DFT results

InGa (space group Pm-3m), (110) facet, 10.0 Å film
functional: DFT-LDA
electronic DOS in a window of about ±0.2 eV centered on the Fermi energy: 0.458 states/eV per atom

NbNi2In (space group P4/mmm), (110) facet, 6.6 Å film
functional: DFT (PBEsol)
electronic DOS in a window of about ±0.2 eV centered on the Fermi energy: 0.522 states/eV per atom

WGeSi (space group Cmmm), (010) surface, 16.2 Å film
functional: r2SCAN meta-GGA
electronic DOS in a window of about ±0.2 eV centered on the Fermi energy: 0.323 states/eV per atom

Nb3VN4 (space group P-6m2), (11-20) facet, 4.4 Å film
functional: r2SCAN meta-GGA
electronic DOS in a window of about ±0.2 eV centered on the Fermi energy: 0.661 states/eV per atom

W2MoSi6 (space group Fmmm)
functional: DFT (PBE)
remark: doubtful
electronic DOS in a window of about ±0.2 eV centered on the Fermi energy: 0.080 states/eV per atom

Nb2WMo2 (space group C2/m), (100) surface, 13.0 Å film
functional: revPBE
electronic DOS in a window of about ±0.2 eV centered on the Fermi energy: 0.655 states/eV per atom

TiPdSi2 (space group P21/m), (010) surface, 7.0 Å film
functional: PW91
electronic DOS in a window of about ±0.2 eV centered on the Fermi energy: 0.607 states/eV per atom

face-centered cubic elemental magnesium
functional: PBEsol+D3(BJ)
electronic DOS in a window of about ±0.2 eV centered on the Fermi energy: 0.480 states/eV per atom
average band velocity magnitude at EF: 10.86 10⁵ m/s

Mg2Sn2As3 (space group R3m), (11-20) facet, 4.1 Å film
functional: DFT (PBEsol)
remark: doubtful
electronic DOS in a window of about ±0.2 eV centered on the Fermi energy: 0.196 states/eV per atom

InGaBi2, (001) film, about 15 Å thick
functional: r2SCAN meta-GGA
remark: doubtful
electronic DOS in a window of about ±0.2 eV centered on the Fermi energy: 0.326 states/eV per atom

ThCo2Si2 (space group I4/mmm), (100) surface, 4.0 Å film
functional: r2SCAN meta-GGA
electronic DOS in a window of about ±0.2 eV centered on the Fermi energy: 0.416 states/eV per atom
highest spin magnetic moment among all atomic sites: 0.000 μB

ZnSiCS (space group R3m)
functional: DFT-LDA
electronic DOS in a window of about ±0.2 eV centered on the Fermi energy: 0.221 states/eV per atom
average band velocity magnitude at EF: 3.411 10⁵ m/s

Ni2SbTe2 (space group P63/mmc), sheet, 2 layers
functional: DFT-LDA
electronic DOS in a window of about ±0.2 eV centered on the Fermi energy: 0.500 states/eV per atom

TiNbGa2 (space group Pmmm), (110) facet, 4.5 Å film
functional: DFT-LDA
electronic DOS in a window of about ±0.2 eV centered on the Fermi energy: 0.982 states/eV per atom

lautite (CuAsS) (space group Pnma), (001) surface, 10.9 Å film
functional: DFT (PBEsol)
electronic DOS in a window of about ±0.2 eV centered on the Fermi energy: 0.427 states/eV per atom

AgAl (space group P-6m2), (11-20) facet, 6.0 Å film
functional: PBE+D3(BJ)
remark: doubtful
electronic DOS in a window of about ±0.2 eV centered on the Fermi energy: 0.311 states/eV per atom

TaNbC2 (space group P4/mmm), (110) surface, 4.4 Å film
functional: DFT-LDA
electronic DOS in a window of about ±0.2 eV centered on the Fermi energy: 0.365 states/eV per atom

Ti2MoAl (space group Fm-3m), (110) facet, 6.7 Å film
functional: DFT-LDA
electronic DOS in a window of about ±0.2 eV centered on the Fermi energy: 1.123 states/eV per atom

WMoN2 (space group Pmm2)
functional: r²SCAN+SOC
electronic DOS in a window of about ±0.2 eV centered on the Fermi energy: 0.512 states/eV per atom

ZrNbC2 (space group R-3m), (11-20) surface, 6.4 Å film
functional: optB88-vdW
electronic DOS in a window of about ±0.2 eV centered on the Fermi energy: 0.431 states/eV per atom

LaY (space group R3m), (11-20) facet, 7.4 Å film
functional: DFT (PBE)
electronic DOS in a window of about ±0.2 eV centered on the Fermi energy: 1.674 states/eV per atom

Cr2CO (space group P-6m2), (11-20) surface, 8.2 Å film
functional: AM05
remark: doubtful
electronic DOS in a window of about ±0.2 eV centered on the Fermi energy: 0.803 states/eV per atom

WMo2 (space group Cmmm), (010) facet, 6.6 Å film
functional: DFT (PBEsol)
electronic DOS in a window of about ±0.2 eV centered on the Fermi energy: 0.818 states/eV per atom

Y2Al3SnSi (space group Cm), (010) facet, 8.2 Å film
functional: r2SCAN meta-GGA
electronic DOS in a window of about ±0.2 eV centered on the Fermi energy: 0.483 states/eV per atom

CdI2-type titanium(IV) telluride, sheet, 4 layers
functional: DFT-LDA
electronic DOS in a window of about ±0.2 eV centered on the Fermi energy: 0.470 states/eV per atom

Ni2AsBi (space group P-6m2)
functional: DFT (PBEsol)
electronic DOS in a window of about ±0.2 eV centered on the Fermi energy: 0.606 states/eV per atom
average band velocity magnitude at EF: 5.610 10⁵ m/s

CoCuGe2 (space group Pmn21), (100) facet, 7.0 Å film
functional: DFT (PBEsol)
electronic DOS in a window of about ±0.2 eV centered on the Fermi energy: 0.667 states/eV per atom

nickel monoarsenide, (11-20) film, about 7 Å thick, with Co for the outermost Ni
functional: DFT (PBE)
electronic DOS in a window of about ±0.2 eV centered on the Fermi energy: 0.609 states/eV per atom

TaNb (space group Pm-3m), (110) facet, 9.3 Å film
functional: RPBE
electronic DOS in a window of about ±0.2 eV centered on the Fermi energy: 1.246 states/eV per atom

LiMg2 (space group P63/mmc)
functional: PBE+D3(BJ)
remark: doubtful
electronic DOS in a window of about ±0.2 eV centered on the Fermi energy: 0.372 states/eV per atom

lead(II) chromate (space group Cmmm), (010) facet, 13.4 Å film
functional: vdW-DF-cx
electronic DOS in a window of about ±0.2 eV centered on the Fermi energy: 0.419 states/eV per atom
spin polarisation in the vicinity of the Fermi level: 87.96 %
highest spin magnetic moment among all atomic sites: 2.076 μB

hexagonal gallium monotelluride (space group P63/mmc)
functional: PBE+D3(BJ)
electronic DOS in a window of about ±0.2 eV centered on the Fermi energy: 0.016 states/eV per atom